Relaxed structures from a DFT study of SiH3Cl adsorbed on Si-terminated NiSi2(111) precovered with 15.6 Ni per nm²

They can include metastable forms and reference structures, such as a clean host or a free molecule. Learned potentials proposed many of the starting structures, and made any amorphous part.

A slab (ClH3Ni54Si73), relaxed in rev-vdW-DF2 with the first 54 atoms held:
131
Lattice="11.5344 0 0 -5.7672 9.9891 0 0 0 30" pbc="T T F"
Si 0 2.22 6
Si 3.845 2.22 6
Si 7.69 2.22 6
Si -1.922 5.55 6
Si 1.922 5.55 6
Si 5.767 5.55 6
Si -3.845 8.879 6
Si 0 8.879 6
Si 3.845 8.879 6
Ni 1.922 1.11 6.785
Ni 5.767 1.11 6.785
Ni 9.612 1.11 6.785
Ni 0 4.44 6.785
Ni 3.845 4.44 6.785
Ni 7.69 4.44 6.785
Ni -1.922 7.769 6.785
Ni 1.922 7.769 6.785
Ni 5.767 7.769 6.785
Si 0 0 7.57
Si 3.845 0 7.57
Si 7.69 0 7.57
Si -1.922 3.33 7.57
Si 1.922 3.33 7.57
Si 5.767 3.33 7.57
Si -3.845 6.659 7.57
Si 0 6.659 7.57
Si 3.845 6.659 7.57
Si 1.922 1.11 9.139
Si 5.767 1.11 9.139
Si 9.612 1.11 9.139
Si 0 4.44 9.139
Si 3.845 4.44 9.139
Si 7.69 4.44 9.139
Si -1.922 7.769 9.139
Si 1.922 7.769 9.139
Si 5.767 7.769 9.139
Ni 0 0 9.924
Ni 3.845 0 9.924
Ni 7.69 0 9.924
Ni -1.922 3.33 9.924
Ni 1.922 3.33 9.924
Ni 5.767 3.33 9.924
Ni -3.845 6.659 9.924
Ni 0 6.659 9.924
Ni 3.845 6.659 9.924
Si 0 2.22 10.709
Si 3.845 2.22 10.709
Si 7.69 2.22 10.709
Si -1.922 5.55 10.709
Si 1.922 5.55 10.709
Si 5.767 5.55 10.709
Si -3.845 8.879 10.709
Si 0 8.879 10.709
Si 3.845 8.879 10.709
Si -1.905 3.324 12.297
Si 1.937 3.321 12.284
Si 5.78 3.32 12.284
Si 3.856 6.65 12.291
Si -3.829 6.654 12.282
Si 0.014 6.654 12.284
Si -5.753 9.982 12.282
Si -1.91 9.982 12.284
Si 1.934 9.982 12.284
Ni 0.027 2.206 13.046
Ni 3.858 2.214 13.043
Ni 7.696 2.208 13.044
Ni 1.926 5.536 13.04
Ni 5.789 5.537 13.037
Ni -1.906 5.558 13.046
Ni -3.834 8.872 13.037
Ni 0.015 8.872 13.043
Ni 3.857 8.879 13.036
Si 9.629 1.116 13.927
Si 0 4.424 13.934
Si 3.853 4.449 13.915
Si 7.719 4.429 13.927
Si 1.946 7.752 13.917
Si 5.769 7.756 13.909
Si 1.945 1.097 13.961
Si 5.773 1.099 13.955
Si -1.91 7.775 13.963
Si 0.044 2.193 15.405
Si 7.687 2.203 15.395
Si 3.857 2.267 15.373
Si 1.89 5.517 15.403
Si 5.82 5.52 15.386
Si -1.905 5.577 15.405
Si 0.059 8.844 15.374
Si -3.87 8.852 15.365
Si 3.861 8.911 15.387
Ni 5.739 7.729 16.148
Ni 1.991 1.071 16.23
Ni 5.749 1.08 16.215
Ni 9.635 1.14 16.171
Ni -0.032 4.398 16.18
Ni 7.749 4.416 16.171
Ni 3.86 4.498 16.154
Ni 1.997 7.724 16.157
Ni -1.909 7.816 16.232
Si 3.887 0.007 17.627
Ni 0.077 2.18 17.632
Ni 7.666 2.189 17.613
Ni 3.86 2.283 17.57
Ni 1.882 5.512 17.631
Ni 5.803 5.518 17.607
Ni -1.9 5.611 17.632
Ni -3.903 8.832 17.561
Ni 0.075 8.835 17.572
Ni 3.853 8.904 17.608
Si -1.9 3.325 18.026
Si 3.844 6.642 18.017
Si 7.698 0.003 18.248
Si -3.829 6.643 18.224
Si -5.758 9.983 18.243
Si 1.941 3.28 18.319
Si 5.789 3.308 18.252
Si -0.019 6.675 18.327
Ni 9.625 1.133 18.721
Ni -0.011 4.416 18.729
Ni 3.856 4.45 18.711
Ni 7.729 4.417 18.719
Ni 5.747 7.74 18.704
Ni 1.952 7.751 18.712
Ni 2.055 0.971 18.811
Ni 5.717 1.065 18.808
Ni -1.965 7.928 18.811
H 2.273 1.153 20.311
H -1.721 8.021 20.316
Si -2.634 9.564 20.299
Cl 4.952 0.617 20.97
H -3.32 9.173 21.566

A slab (ClH3Ni54Si73), relaxed in rev-vdW-DF2 with the first 54 atoms held:
131
Lattice="11.5344 0 0 -5.7672 9.9891 0 0 0 30" pbc="T T F"
Si 0 2.22 6
Si 3.845 2.22 6
Si 7.69 2.22 6
Si -1.922 5.55 6
Si 1.922 5.55 6
Si 5.767 5.55 6
Si -3.845 8.879 6
Si 0 8.879 6
Si 3.845 8.879 6
Ni 1.922 1.11 6.785
Ni 5.767 1.11 6.785
Ni 9.612 1.11 6.785
Ni 0 4.44 6.785
Ni 3.845 4.44 6.785
Ni 7.69 4.44 6.785
Ni -1.922 7.769 6.785
Ni 1.922 7.769 6.785
Ni 5.767 7.769 6.785
Si 0 0 7.57
Si 3.845 0 7.57
Si 7.69 0 7.57
Si -1.922 3.33 7.57
Si 1.922 3.33 7.57
Si 5.767 3.33 7.57
Si -3.845 6.659 7.57
Si 0 6.659 7.57
Si 3.845 6.659 7.57
Si 1.922 1.11 9.139
Si 5.767 1.11 9.139
Si 9.612 1.11 9.139
Si 0 4.44 9.139
Si 3.845 4.44 9.139
Si 7.69 4.44 9.139
Si -1.922 7.769 9.139
Si 1.922 7.769 9.139
Si 5.767 7.769 9.139
Ni 0 0 9.924
Ni 3.845 0 9.924
Ni 7.69 0 9.924
Ni -1.922 3.33 9.924
Ni 1.922 3.33 9.924
Ni 5.767 3.33 9.924
Ni -3.845 6.659 9.924
Ni 0 6.659 9.924
Ni 3.845 6.659 9.924
Si 0 2.22 10.709
Si 3.845 2.22 10.709
Si 7.69 2.22 10.709
Si -1.922 5.55 10.709
Si 1.922 5.55 10.709
Si 5.767 5.55 10.709
Si -3.845 8.879 10.709
Si 0 8.879 10.709
Si 3.845 8.879 10.709
Si -1.908 3.321 12.284
Si 1.932 3.32 12.288
Si 5.78 3.323 12.28
Si -3.834 6.651 12.283
Si 0.013 6.65 12.29
Si 3.857 6.652 12.28
Si -5.754 9.983 12.284
Si -1.91 9.982 12.291
Si 1.94 9.984 12.293
Ni 0.008 2.209 13.041
Ni 3.859 2.215 13.042
Ni 7.704 2.223 13.043
Ni -1.912 5.538 13.04
Ni 1.937 5.541 13.041
Ni 5.775 5.54 13.036
Ni -3.837 8.872 13.041
Ni 0.014 8.871 13.043
Ni 3.867 8.868 13.043
Si 1.929 1.109 13.922
Si 5.787 1.107 13.928
Si 9.62 1.1 13.93
Si 0.013 4.425 13.923
Si 3.85 4.428 13.949
Si -1.916 7.759 13.922
Si 1.943 7.764 13.926
Si 7.703 4.436 13.961
Si 5.783 7.762 13.959
Si 5.77 5.536 15.348
Si -0.004 2.2 15.408
Si 3.859 2.201 15.387
Si 7.711 2.225 15.396
Si -1.889 5.527 15.385
Si 1.927 5.545 15.386
Si -3.834 8.896 15.385
Si 0.011 8.869 15.395
Si 3.875 8.87 15.395
Ni 1.928 1.122 16.165
Ni 5.799 1.105 16.169
Ni 9.616 1.09 16.173
Ni 0.03 4.406 16.164
Ni 3.846 4.418 16.214
Ni 7.705 4.452 16.232
Ni 5.806 7.743 16.229
Ni -1.921 7.75 16.159
Ni 1.953 7.767 16.168
Ni 5.747 5.52 17.528
Ni -0.013 2.196 17.641
Ni 3.844 2.202 17.602
Ni 7.725 2.244 17.617
Ni -1.884 5.507 17.6
Ni 1.921 5.532 17.6
Ni -3.848 8.909 17.601
Ni 0.004 8.863 17.613
Ni 3.898 8.872 17.616
Si -3.8 6.668 17.838
Si 5.772 3.303 18.031
Si 3.841 6.649 18.026
Si 1.94 9.981 18.123
Si 1.931 3.317 18.151
Si 0.015 6.651 18.209
Si -1.906 9.978 18.211
Si 9.606 3.335 18.283
Si 5.784 9.955 18.282
Ni 1.938 1.107 18.737
Ni 5.789 1.109 18.712
Ni 9.611 1.093 18.737
Ni 0.019 4.429 18.736
Ni -1.938 7.743 18.701
Ni 1.949 7.763 18.71
Ni 3.859 4.431 18.817
Ni 7.618 4.532 18.814
Ni 5.825 7.636 18.813
H 7.395 4.388 20.315
Si 6.459 5.931 20.251
H 5.597 7.513 20.315
Cl 4.651 4.888 20.957
H 7.122 6.312 21.533

A slab (ClH3Ni54Si73), relaxed in rev-vdW-DF2 with the first 54 atoms held:
131
Lattice="11.5344 0 0 -5.7672 9.9891 0 0 0 30" pbc="T T F"
Si 0 2.22 6
Si 3.845 2.22 6
Si 7.69 2.22 6
Si -1.922 5.55 6
Si 1.922 5.55 6
Si 5.767 5.55 6
Si -3.845 8.879 6
Si 0 8.879 6
Si 3.845 8.879 6
Ni 1.922 1.11 6.785
Ni 5.767 1.11 6.785
Ni 9.612 1.11 6.785
Ni 0 4.44 6.785
Ni 3.845 4.44 6.785
Ni 7.69 4.44 6.785
Ni -1.922 7.769 6.785
Ni 1.922 7.769 6.785
Ni 5.767 7.769 6.785
Si 0 0 7.57
Si 3.845 0 7.57
Si 7.69 0 7.57
Si -1.922 3.33 7.57
Si 1.922 3.33 7.57
Si 5.767 3.33 7.57
Si -3.845 6.659 7.57
Si 0 6.659 7.57
Si 3.845 6.659 7.57
Si 1.922 1.11 9.139
Si 5.767 1.11 9.139
Si 9.612 1.11 9.139
Si 0 4.44 9.139
Si 3.845 4.44 9.139
Si 7.69 4.44 9.139
Si -1.922 7.769 9.139
Si 1.922 7.769 9.139
Si 5.767 7.769 9.139
Ni 0 0 9.924
Ni 3.845 0 9.924
Ni 7.69 0 9.924
Ni -1.922 3.33 9.924
Ni 1.922 3.33 9.924
Ni 5.767 3.33 9.924
Ni -3.845 6.659 9.924
Ni 0 6.659 9.924
Ni 3.845 6.659 9.924
Si 0 2.22 10.709
Si 3.845 2.22 10.709
Si 7.69 2.22 10.709
Si -1.922 5.55 10.709
Si 1.922 5.55 10.709
Si 5.767 5.55 10.709
Si -3.845 8.879 10.709
Si 0 8.879 10.709
Si 3.845 8.879 10.709
Si -1.908 3.322 12.282
Si 1.934 3.321 12.283
Si 5.781 3.322 12.293
Si -3.832 6.654 12.283
Si 0.013 6.652 12.282
Si 3.858 6.654 12.283
Si -5.755 9.982 12.297
Si -1.911 9.98 12.283
Si 1.936 9.98 12.282
Ni 0.013 2.225 13.05
Ni 3.846 2.205 13.04
Ni 7.716 2.204 13.039
Ni -1.912 5.54 13.037
Ni 1.938 5.54 13.037
Ni 5.781 5.556 13.04
Ni -3.822 8.866 13.047
Ni 0.013 8.874 13.037
Ni 3.847 8.865 13.05
Si 1.918 1.093 13.938
Si 5.781 1.125 13.908
Si 9.643 1.092 13.939
Si 3.875 4.422 13.912
Si 7.684 4.42 13.908
Si -1.904 7.758 13.947
Si 5.78 7.781 13.938
Si 0.012 4.442 13.956
Si 1.926 7.758 13.956
Si 0.015 2.244 15.412
Si 3.809 2.185 15.398
Si 7.758 2.18 15.396
Si -1.972 5.511 15.355
Si 1.989 5.511 15.356
Si 5.779 5.598 15.398
Si -3.805 8.856 15.413
Si 0.009 8.942 15.355
Si 3.831 8.854 15.412
Ni 5.787 1.182 16.148
Ni 7.637 4.387 16.148
Ni 1.885 1.069 16.187
Ni 9.691 1.065 16.187
Ni 3.928 4.391 16.152
Ni 0.011 4.482 16.221
Ni -1.86 7.733 16.206
Ni 1.891 7.739 16.221
Ni 5.784 7.822 16.187
Ni -1.993 5.5 17.541
Ni 2.015 5.496 17.544
Si 0.004 6.657 17.454
Ni 0.007 8.965 17.541
Ni 3.815 2.179 17.623
Ni 7.751 2.184 17.62
Ni 0.018 2.304 17.648
Ni 5.788 5.595 17.623
Ni -3.753 8.826 17.649
Ni 3.781 8.822 17.648
Si 5.785 3.32 17.991
Si -5.753 9.981 18.008
Si -1.876 3.346 18.31
Si 1.923 3.335 18.308
Si -3.801 6.662 18.341
Si 3.84 6.656 18.308
Si -1.902 9.95 18.341
Si 1.932 9.941 18.31
Ni 1.906 1.083 18.727
Ni 5.785 1.13 18.704
Ni 9.652 1.087 18.721
Ni 3.888 4.415 18.707
Ni 7.681 4.414 18.704
Ni 5.782 7.797 18.727
Ni 0.032 4.678 18.809
Ni 1.732 7.622 18.809
Ni -1.724 7.655 18.809
Si 0.117 6.592 20.186
H -0.306 4.9 20.294
H -1.294 7.406 20.345
H 1.37 7.804 20.294
Cl 0.348 6.458 22.284

A slab (ClH3Ni54Si73), relaxed in rev-vdW-DF2 with the first 54 atoms held:
131
Lattice="11.5344 0 0 -5.7672 9.9891 0 0 0 30" pbc="T T F"
Si 0 2.22 6
Si 3.845 2.22 6
Si 7.69 2.22 6
Si -1.922 5.55 6
Si 1.922 5.55 6
Si 5.767 5.55 6
Si -3.845 8.879 6
Si 0 8.879 6
Si 3.845 8.879 6
Ni 1.922 1.11 6.785
Ni 5.767 1.11 6.785
Ni 9.612 1.11 6.785
Ni 0 4.44 6.785
Ni 3.845 4.44 6.785
Ni 7.69 4.44 6.785
Ni -1.922 7.769 6.785
Ni 1.922 7.769 6.785
Ni 5.767 7.769 6.785
Si 0 0 7.57
Si 3.845 0 7.57
Si 7.69 0 7.57
Si -1.922 3.33 7.57
Si 1.922 3.33 7.57
Si 5.767 3.33 7.57
Si -3.845 6.659 7.57
Si 0 6.659 7.57
Si 3.845 6.659 7.57
Si 1.922 1.11 9.139
Si 5.767 1.11 9.139
Si 9.612 1.11 9.139
Si 0 4.44 9.139
Si 3.845 4.44 9.139
Si 7.69 4.44 9.139
Si -1.922 7.769 9.139
Si 1.922 7.769 9.139
Si 5.767 7.769 9.139
Ni 0 0 9.924
Ni 3.845 0 9.924
Ni 7.69 0 9.924
Ni -1.922 3.33 9.924
Ni 1.922 3.33 9.924
Ni 5.767 3.33 9.924
Ni -3.845 6.659 9.924
Ni 0 6.659 9.924
Ni 3.845 6.659 9.924
Si 0 2.22 10.709
Si 3.845 2.22 10.709
Si 7.69 2.22 10.709
Si -1.922 5.55 10.709
Si 1.922 5.55 10.709
Si 5.767 5.55 10.709
Si -3.845 8.879 10.709
Si 0 8.879 10.709
Si 3.845 8.879 10.709
Si -1.906 3.324 12.277
Si 1.936 3.32 12.293
Si 5.777 3.325 12.279
Si -3.83 6.656 12.287
Si 0.012 6.652 12.293
Si 3.86 6.653 12.29
Si -5.749 9.98 12.287
Si -1.912 9.98 12.286
Si 1.935 9.978 12.279
Ni 0.008 2.211 13.043
Ni 3.861 2.207 13.044
Ni 7.704 2.214 13.025
Ni -1.911 5.539 13.043
Ni 1.939 5.543 13.046
Ni 5.784 5.544 13.041
Ni -3.828 8.873 13.048
Ni 0.011 8.876 13.045
Ni 3.86 8.874 13.041
Si 1.93 1.101 13.934
Si 5.778 1.101 13.944
Si 9.632 1.095 13.949
Si 0.011 4.43 13.932
Si 3.865 4.426 13.928
Si 7.7 4.443 13.947
Si -1.913 7.759 13.934
Si 1.934 7.769 13.93
Si 5.788 7.767 13.931
Si 7.717 2.219 15.311
Si 0.011 2.208 15.395
Si 3.85 2.188 15.393
Si -1.912 5.541 15.395
Si 1.945 5.545 15.396
Si 5.779 5.561 15.389
Si -3.814 8.879 15.425
Si -0.009 8.873 15.394
Si 3.876 8.857 15.389
Ni 1.926 1.101 16.178
Ni 5.804 1.107 16.208
Ni 9.63 1.08 16.217
Ni 0.018 4.428 16.172
Ni 3.88 4.408 16.169
Ni 7.694 4.436 16.214
Ni -1.908 7.745 16.18
Ni 1.931 7.78 16.17
Ni 5.809 7.77 16.176
Ni 7.717 2.217 17.474
Ni 0.005 2.179 17.618
Ni 3.857 2.161 17.613
Ni -1.939 5.547 17.619
Ni 1.948 5.545 17.611
Ni 5.8 5.565 17.608
Ni -0.028 8.892 17.615
Ni 3.89 8.873 17.61
Ni -3.819 8.878 17.664
Si 5.757 3.329 17.894
Si 1.935 9.951 17.899
Si -1.871 3.34 18.015
Si 1.938 3.316 18.145
Si 0.014 6.651 18.148
Si 3.86 6.647 18.215
Si 3.888 0.005 18.347
Si 11.531 0.002 18.257
Si 7.706 6.628 18.254
Ni 0.017 4.431 18.716
Ni 3.876 4.41 18.704
Ni -1.9 7.75 18.75
Ni 1.93 7.782 18.706
Ni 5.78 7.759 18.742
Ni 1.933 1.112 18.75
Ni 5.903 1.171 18.822
Ni 9.504 1.161 18.817
Ni 7.694 4.295 18.815
Si 7.824 2.277 20.066
H 8.98 0.947 20.246
H 7.262 3.943 20.248
H 6.429 1.47 20.336
Cl 8.196 2.491 22.148

A slab (ClH3Ni54Si73), relaxed in rev-vdW-DF2 with the first 54 atoms held:
131
Lattice="11.5344 0 0 -5.7672 9.9891 0 0 0 30" pbc="T T F"
Si 0 2.22 6
Si 3.845 2.22 6
Si 7.69 2.22 6
Si -1.922 5.55 6
Si 1.922 5.55 6
Si 5.767 5.55 6
Si -3.845 8.879 6
Si 0 8.879 6
Si 3.845 8.879 6
Ni 1.922 1.11 6.785
Ni 5.767 1.11 6.785
Ni 9.612 1.11 6.785
Ni 0 4.44 6.785
Ni 3.845 4.44 6.785
Ni 7.69 4.44 6.785
Ni -1.922 7.769 6.785
Ni 1.922 7.769 6.785
Ni 5.767 7.769 6.785
Si 0 0 7.57
Si 3.845 0 7.57
Si 7.69 0 7.57
Si -1.922 3.33 7.57
Si 1.922 3.33 7.57
Si 5.767 3.33 7.57
Si -3.845 6.659 7.57
Si 0 6.659 7.57
Si 3.845 6.659 7.57
Si 1.922 1.11 9.139
Si 5.767 1.11 9.139
Si 9.612 1.11 9.139
Si 0 4.44 9.139
Si 3.845 4.44 9.139
Si 7.69 4.44 9.139
Si -1.922 7.769 9.139
Si 1.922 7.769 9.139
Si 5.767 7.769 9.139
Ni 0 0 9.924
Ni 3.845 0 9.924
Ni 7.69 0 9.924
Ni -1.922 3.33 9.924
Ni 1.922 3.33 9.924
Ni 5.767 3.33 9.924
Ni -3.845 6.659 9.924
Ni 0 6.659 9.924
Ni 3.845 6.659 9.924
Si 0 2.22 10.709
Si 3.845 2.22 10.709
Si 7.69 2.22 10.709
Si -1.922 5.55 10.709
Si 1.922 5.55 10.709
Si 5.767 5.55 10.709
Si -3.845 8.879 10.709
Si 0 8.879 10.709
Si 3.845 8.879 10.709
Si -1.906 3.32 12.286
Si 1.932 3.32 12.287
Si 5.78 3.319 12.279
Si 0.013 6.65 12.293
Si -3.829 6.654 12.279
Si 3.854 6.654 12.277
Si -5.755 9.986 12.287
Si -1.91 9.982 12.289
Si 1.937 9.982 12.293
Ni 0.011 2.213 13.048
Ni 3.857 2.213 13.042
Ni 7.706 2.218 13.043
Ni -1.913 5.536 13.043
Ni 1.94 5.54 13.042
Ni 5.777 5.544 13.025
Ni -3.833 8.872 13.042
Ni 0.011 8.873 13.046
Ni 3.862 8.869 13.042
Si 1.928 1.107 13.932
Si 5.784 1.11 13.93
Si 9.628 1.1 13.933
Si 0.016 4.43 13.933
Si 3.85 4.425 13.947
Si 7.705 4.431 13.946
Si -1.914 7.755 13.93
Si 1.938 7.76 13.931
Si 5.783 7.773 13.947
Si 5.767 5.55 15.312
Si 0.001 2.219 15.425
Si 3.845 2.198 15.39
Si 7.728 2.214 15.393
Si -1.898 5.519 15.393
Si 1.939 5.537 15.393
Si -3.826 8.89 15.39
Si 0.006 8.875 15.396
Si 3.864 8.87 15.393
Ni 1.921 1.111 16.178
Ni 5.797 1.12 16.171
Ni 9.637 1.085 16.178
Ni 0.034 4.431 16.178
Ni 3.865 4.411 16.214
Ni 7.691 4.439 16.209
Ni -1.916 7.739 16.171
Ni 1.944 7.757 16.171
Ni 5.802 7.766 16.214
Ni 5.773 5.546 17.476
Ni 3.832 2.213 17.61
Ni 7.749 2.234 17.615
Ni -1.905 5.491 17.615
Ni 1.946 5.511 17.616
Ni -3.845 8.894 17.61
Ni 0.007 8.875 17.611
Ni 3.89 8.877 17.616
Ni 0.001 2.219 17.664
Si 5.789 3.293 17.906
Si -3.802 6.659 17.906
Si 3.827 6.67 18.004
Si 0.016 6.647 18.145
Si 1.941 9.981 18.145
Si 1.957 3.332 18.249
Si -1.902 9.978 18.218
Si 5.783 9.958 18.249
Si 9.602 3.336 18.348
Ni 1.939 1.1 18.743
Ni 5.792 1.123 18.705
Ni 9.619 1.091 18.75
Ni 0.02 4.443 18.75
Ni -1.921 7.742 18.705
Ni 1.938 7.76 18.717
Ni 3.98 4.492 18.815
Ni 7.586 4.499 18.826
Ni 5.79 7.627 18.814
Si 5.649 5.618 20.067
H 4.503 4.277 20.244
H 6.237 7.28 20.244
H 7.041 4.814 20.338
Cl 5.253 5.846 22.142
